Relaxed structures from a DFT study of these cases:
- RuO4 adsorbed on Si0.5Ge0.5(100), with OH on each dimer's Si and H on its Ge, on alternate sides of the row
- the reaction Ge-H* + RuO4 → Ge-(RuO4·H)* on Si0.5Ge0.5(100), with OH on each dimer's Si and H on its Ge, on alternate sides of the row
- the reaction O-H* + RuO4 → O-RuO3(OH)* on Si0.5Ge0.5(100), with OH on each dimer's Si and H on its Ge, on alternate sides of the row

They can include metastable forms and reference structures, such as a clean host or a free molecule. Learned potentials proposed many of the starting structures, and made any amorphous part.

A slab (Ge28H24O4Si28), relaxed in r2SCAN+rVV10 with the first 32 atoms held:
84
Lattice="11.0667 0 0 0 11.0667 0 0 0 27.5" pbc="T T F"
H 3.598 0.842 6.015
H 9.121 0.841 6.005
H 4.704 1.916 6.021
H 10.257 1.954 6.036
H 0.807 3.582 6.037
H 6.372 3.599 6.017
H 1.93 4.685 6.029
H 7.483 4.721 6.046
H 9.133 6.326 6.044
H 3.584 6.371 6
H 4.724 7.489 6.036
H 10.237 7.505 6.044
H 0.831 9.102 6.049
H 6.342 9.119 6.042
H 1.928 10.234 6.017
H 7.467 10.225 6.018
Ge 2.767 0 6.959
Ge 8.3 0 6.959
Si 0 2.767 6.959
Ge 5.533 2.767 6.959
Ge 2.767 5.533 6.959
Si 8.3 5.533 6.959
Si 0 8.3 6.959
Si 5.533 8.3 6.959
Si 1.383 1.383 8.343
Ge 6.917 1.383 8.343
Si 4.15 4.15 8.343
Ge 9.683 4.15 8.343
Si 1.383 6.917 8.343
Si 6.917 6.917 8.343
Ge 4.15 9.683 8.343
Ge 9.683 9.683 8.343
Si 2.722 2.809 9.674
Si 0.046 5.517 9.702
Ge 5.538 5.53 9.721
Ge 2.756 8.275 9.742
Si 8.257 8.304 9.688
Si 5.547 11.05 9.714
Ge 0.002 0.042 9.76
Ge 8.334 2.738 9.787
Ge 4.115 1.387 10.987
Ge 9.661 6.903 10.991
Si 1.364 4.133 11.129
Si 6.938 4.161 11.064
Si 1.398 9.696 11.059
Si 9.72 1.396 11.224
Ge 4.166 6.915 11.217
Ge 6.905 9.669 11.165
Ge 5.534 2.777 12.372
Si 8.282 5.541 12.367
Ge 11.053 8.325 12.372
Si 2.771 11.053 12.36
Si 0.037 2.768 12.571
Ge 2.726 5.494 12.608
Si 5.539 8.304 12.634
Ge 8.343 11.059 12.627
Si 1.452 1.292 13.812
Si 6.989 6.848 13.846
Si 4.083 9.761 13.836
Ge 6.838 1.432 13.927
Ge 4.218 4.087 13.949
Ge 9.639 4.229 13.859
Ge 1.289 6.98 13.932
Si 9.768 9.609 13.915
Si 5.019 0.429 15.11
Ge 3.27 2.162 15.128
Si 6.054 5.099 15.122
Si 10.527 6.037 15.145
Ge 8.797 7.782 15.127
Ge 2.257 8.885 15.118
Si 0.488 10.606 15.073
Ge 7.766 3.328 15.153
H 2.841 2.499 16.574
H 8.166 2.979 16.6
O 5.694 5.661 16.64
H 8.377 8.149 16.558
H 2.65 8.543 16.567
O 5.401 10.953 16.631
O 0.004 11.052 16.599
O 10.871 5.496 16.675
H 6.146 0.305 17.069
H 0.588 0.582 17.073
H 5.176 5.083 17.205
H 0.079 6.159 17.315

A slab (Ge28H24O8RuSi28), relaxed in r2SCAN+rVV10 with the first 32 atoms held:
89
Lattice="11.0667 0 0 0 11.0667 0 0 0 27.5" pbc="T T F"
H 3.598 0.842 6.015
H 9.121 0.841 6.005
H 4.704 1.916 6.021
H 10.257 1.954 6.036
H 0.807 3.582 6.037
H 6.372 3.599 6.017
H 1.93 4.685 6.029
H 7.483 4.721 6.046
H 9.133 6.326 6.044
H 3.584 6.371 6
H 4.724 7.489 6.036
H 10.237 7.505 6.044
H 0.831 9.102 6.049
H 6.342 9.119 6.042
H 1.928 10.234 6.017
H 7.467 10.225 6.018
Ge 2.767 0 6.959
Ge 8.3 0 6.959
Si 0 2.767 6.959
Ge 5.533 2.767 6.959
Ge 2.767 5.533 6.959
Si 8.3 5.533 6.959
Si 0 8.3 6.959
Si 5.533 8.3 6.959
Si 1.383 1.383 8.343
Ge 6.917 1.383 8.343
Si 4.15 4.15 8.343
Ge 9.683 4.15 8.343
Si 1.383 6.917 8.343
Si 6.917 6.917 8.343
Ge 4.15 9.683 8.343
Ge 9.683 9.683 8.343
Si 2.712 2.82 9.67
Si 0.032 5.532 9.704
Ge 5.544 5.524 9.702
Ge 2.728 8.293 9.738
Si 8.273 8.3 9.7
Si 5.548 11.046 9.703
Ge 0.015 0.019 9.792
Ge 8.344 2.737 9.781
Ge 4.098 1.375 10.952
Si 6.936 4.153 11.044
Ge 9.682 6.914 11.038
Si 1.347 4.156 11.127
Si 1.36 9.629 11.144
Si 9.74 1.42 11.234
Ge 4.161 6.925 11.155
Ge 6.916 9.678 11.156
Si 2.74 0.009 12.34
Ge 5.551 2.732 12.317
Si 8.242 5.561 12.354
Si 0.033 2.823 12.607
Ge 2.793 5.462 12.561
Ge 0.055 8.164 12.57
Si 5.493 8.32 12.573
Ge 8.383 11.055 12.614
Si 1.453 1.327 13.819
Si 6.88 6.853 13.788
Si 4.118 9.836 13.776
Ge 6.869 1.432 13.89
Ge 4.239 4.026 13.879
Ge 9.575 4.285 13.88
Si 9.786 9.601 13.93
Ge 1.761 6.991 14.2
Si 5.069 0.444 15.067
Ge 3.315 2.141 15.113
Ge 7.717 3.329 15.144
Si 5.99 5.078 15.09
Ge 8.518 7.966 15.123
Si 0.465 10.678 15.101
Ge 2.36 9.115 15.205
Si 9.864 6.022 15.53
O 0.436 6.386 15.628
O 2.766 5.976 15.698
H 7.953 8.413 16.479
O 11.037 0.093 16.604
H 2.976 2.438 16.579
H 8.116 2.954 16.58
O 5.524 5.523 16.61
H 4.605 5.846 16.597
H 2.814 8.823 16.641
O 5.424 10.912 16.569
H 0.473 0.794 17.029
O 9.55 5.462 17.046
Ru 1.541 5.607 17.022
O 1.283 3.943 17.093
H 5.904 0.418 17.173
H 8.702 5.672 17.447
O 1.801 6.627 18.328

A slab (Ge28H24O8RuSi28), relaxed in r2SCAN+rVV10 with the first 32 atoms held:
89
Lattice="11.0667 0 0 0 11.0667 0 0 0 27.5" pbc="T T F"
H 3.598 0.842 6.015
H 9.121 0.841 6.006
H 4.704 1.916 6.021
H 10.257 1.954 6.036
H 0.807 3.582 6.037
H 6.372 3.599 6.017
H 1.93 4.685 6.029
H 7.483 4.721 6.046
H 9.133 6.326 6.044
H 3.584 6.371 6
H 4.724 7.488 6.036
H 10.237 7.505 6.044
H 0.831 9.102 6.049
H 6.342 9.119 6.042
H 1.928 10.234 6.017
H 7.467 10.225 6.018
Ge 2.767 0 6.959
Ge 8.3 0 6.959
Si 0 2.767 6.959
Ge 5.533 2.767 6.959
Ge 2.767 5.533 6.959
Si 8.3 5.533 6.959
Si 0 8.3 6.959
Si 5.533 8.3 6.959
Si 1.383 1.383 8.343
Ge 6.917 1.383 8.343
Si 4.15 4.15 8.343
Ge 9.683 4.15 8.343
Si 1.383 6.917 8.343
Si 6.917 6.917 8.343
Ge 4.15 9.683 8.343
Ge 9.683 9.683 8.343
Si 5.536 0.016 9.704
Si 2.745 2.803 9.678
Si 0.037 5.52 9.708
Ge 5.529 5.534 9.723
Ge 2.756 8.268 9.739
Si 8.271 8.282 9.681
Ge 0.002 0.04 9.762
Ge 8.324 2.739 9.795
Ge 4.139 1.416 11.047
Ge 9.644 6.878 11.038
Si 1.382 4.131 11.102
Si 6.923 4.17 11.075
Si 1.4 9.686 11.056
Ge 6.928 9.701 11.076
Si 9.717 1.395 11.224
Ge 4.176 6.929 11.223
Si 8.234 5.511 12.431
Ge 11.054 8.314 12.383
Si 2.771 11.045 12.361
Si 0.06 2.775 12.533
Ge 5.591 2.808 12.48
Si 5.564 8.399 12.535
Ge 2.711 5.508 12.602
Ge 8.338 11.018 12.591
Si 1.39 1.235 13.784
Ge 9.666 4.193 13.845
Si 6.943 6.957 13.798
Si 4.098 9.754 13.824
Si 9.74 9.57 13.921
Ge 6.868 1.35 13.956
Ge 4.034 3.958 13.977
Ge 1.272 6.956 13.954
O 5.582 6.227 14.387
Si 4.989 0.41 15.141
Ge 2.274 8.858 15.097
Si 0.477 10.542 15.061
Ge 3.169 2.033 15.158
Si 10.495 6.014 15.162
Ge 8.755 7.76 15.154
Ge 8.454 2.642 15.277
H 9.476 1.663 15.87
Ru 5.101 5.181 15.903
O 6.997 5.362 16.338
H 2.733 2.403 16.585
O 5.586 3.425 16.619
H 8.38 8.179 16.579
H 2.666 8.551 16.552
O 0.071 10.945 16.621
O 10.831 5.434 16.681
O 3.834 5.882 16.702
O 5.338 10.984 16.681
Si 7.178 3.808 16.868
H 0.745 0.34 17.127
H 0.319 5.983 17.243
H 5.514 0.628 17.307
O 7.585 3.615 18.431
H 8.505 3.435 18.635
